Calculated properties

hydroxylated m-ZrO2(-111), bridging OH coverage 4.5 nm⁻², reaction Zr(NMe2)4 → Zr(NMe2)3* + NMe2* (with further changes of bonds; Zr(NMe2)4 = tetrakis(dimethylamido)zirconium), lateral cell area: 1.33 nm² / ωB97M-V//r2SCAN+rVV10 (remark: not checked against measurements; other bonds change too) / reaction energy to the adsorbed products, relative to the separated reactants: -4.49 eV
pristine m-WO3(001), ordered monolayer of the alcohol C4H10O (R-OH → RO* + H*, R = butyl, H* on a surface anion) / rev-vdW-DF2 (remark: this kind of calculation missed its lab check; at one density or more, protons moved, so the layer isn't quite the equation's product) / energetically most favourable coverage on a per-molecule basis, of 1.84 and 3.69: 3.69 molecules/nm²
hexagonal TaSi2 (tantalum disilicide) (P6222), interstitial Ti (Ti_{i}) diffusion / r2SCAN meta-GGA / net atomic charge of Ti from Bader analysis, lowest-energy state: 0.91 e / magnetic moment of the titanium atom in the minimum-energy configuration: 0.0 Bohr magnetons / defect relaxation volume in the ground state: 20.8 Å^3 / d_min(Ti-Si) in the lowest-energy configuration: 2.29 Å / d_min(Ti-Ta) in the lowest-energy configuration: 2.55 Å
gas-phase dissociative electron attachment e⁻ + RhCp(OH2) → Rh(OH2)⁻ (as loosely held pieces) + Cp / ωB97M-V//ωB97X-D3(BJ) (remark: not checked against measurements) / thermochemical onset at 0 K: 2.44 eV
Co (Fm-3m), free-standing 0.69 nm thick (100) film, 4 atomic layers, 300 K, current along [001] / DFT (PBEsol) (remark: not checked against measurements; a lower magnetic state may have been missed) / ballistic conductance per unit width at E − EF = -0.2 eV: 14.3 G₀/nm / ballistic conductance per unit width at E − EF = -0.1 eV: 13.6 G₀/nm / ballistic conductance per unit width at E − EF = +0.1 eV: 14.1 G₀/nm / ballistic conductance per unit width at E − EF = +0.2 eV: 14.5 G₀/nm
BBB(ads) → B2(ads) + B(ads) on Si-terminated tetragonal MoSi2(112) / rev-vdW-DF2 (remark: this method missed its lab check; the saddle has no imaginary mode on a rigid slab; the surface itself rearranges; the barrier may be too low, as DFT didn't follow the whole path) / forward activation barrier from the adsorbed reactant: 1.11 eV
orthorhombic I (iodine) (Immm), r²SCAN geometry, a < b < c setting / LAK + Boltzmann transport with a constant mean free path (remark: the same calculation in r2SCAN missed its lab check; without dispersion, so weakly bound layers or chains may lie too far apart; the lattice has imaginary phonons at 295 K in one or more functionals; so anisotropic that a polycrystal's value can lie far from the mean; numerically unsure, as it hardly conducts in one direction) / apparent carrier density 1/(e·abs(⟨RH⟩)) at 295 K: 1.23 ×10²² cm⁻³
wurtzite AlN with 16.7% Zn and 8.33% V on the cation sublattice, fully relaxed, single Al36Zn8V4N48 SQS / r2SCAN+rVV10 / effective coordination number of aluminum: 3.9 / average first-shell bond length of Al: 1.887 Å / effective coordination number of zinc: 3.9 / average first-shell bond length of Zn: 2.011 Å / effective coordination number of vanadium: 3.9 / average first-shell bond length of V: 1.818 Å
bare RuAl(110), surface Ru atom (bonded to 6 Al and 4 Ru, and to S of the adsorbate; 0.1 Å above the adsorbate-free surface's top heavy atom; one of 2 alike) beside intact adsorbed BuSH, coverage 1.00 per nm² / r2SCAN ΔSCF on r2SCAN+rVV10 geometries (remark: its lab check passed, but had no case like this; its calibration, in a metal, may not carry over; at best metastable, as a reacted form is lower) / Ru 3d5/2 binding energy (referenced to the Fermi level, calibrated to one measured line): 278.90 eV
Si42C10O64 model of amorphous silicon oxycarbide containing 9 at.% carbon and no hydrogen, one H2O molecule, most favorable site in one cell, center to nearest glass atom 2.31 Å before insertion, shortest contact after insertion 1.82 Å for H–O / r2SCAN+rVV10 (remark: not checked against measurements; the glass is a bond-switching model; for the intact gas, which may also react with the glass) / E(host + dissolved gas) − E(host) − E(free gas): -0.82 eV / zero-point correction to the dissolution energy: 0.14 eV
+2 charge state of the peroxide created when holes self-trap in amorphous Ga2O3, residing within a few Å of an O atom with states at the top of the valence band, original first shell: Ga at 1.78, 1.92 and 1.94 Å / DD-PBE0 (remark: a learned potential made the glass; not checked against measurements, and a related check on crystals missed; one site in one model) / (2+/0) CTL below the CBM: 2.79 eV / (2+/0) CTL above the VBM: 2.09 eV
S-covered Al(111) at a coverage of 7.3 S atoms/nm², starting from the clean surface, reaction S(g) → S(surface), lateral cell area of 0.83 nm² / r2SCAN+rVV10 (remark: this method missed its lab check; a rebuilt layer, which a real surface needn't reach) / mean energy change of the reaction on going from zero to this coverage: -5.00 eV